1.0×10²¹ cm⁻³ N-doped SiC (polytype 4H, P63mc, Si-site dopant fraction 2.08%), charge-neutral periodic doping, hexagonal site bonded to 4 carbon atoms, cell fixed to the undoped r2SCAN lattice, dopant site symmetry 3m, no spin-orbit interaction; HSE06 on r2SCAN geometries (remark: not checked against measurements; another form is close in energy, and other methods may prefer it); computed mean energy of the minority-spin N p level in the gap (above the valence band edge): 2.85 eV; computed bottom of the minority-spin N p level in the gap (above the valence band edge): 2.84 eV; computed top of the minority-spin N p level in the gap (above the valence band edge): 2.86 eV; filling of the minority-spin N p level in the gap: 0.0 %; share on N of the minority-spin N p level in the gap: 27 %
4H-SiC (P63mc) with N on 6.25% of the Si sites (3.0×10²¹ cm⁻³), periodic array of neutral dopants, site beside 4 C (quasi-cubic), at the undoped r2SCAN lattice, site symmetry m, no spin-orbit coupling; TASK on r2SCAN geometries (remark: not checked against measurements; another form is close in energy, and other methods may prefer it; the valence band edge is ill-defined); computed mean energy of the minority-spin N p level in the gap (above the valence band edge): 1.85 eV; computed bottom of the minority-spin N p level in the gap (above the valence band edge): 1.46 eV; computed top of the minority-spin N p level in the gap (above the valence band edge): 2.26 eV; filling of the minority-spin N p level in the gap: 0.0 %; share on N of the minority-spin N p level in the gap: 41 %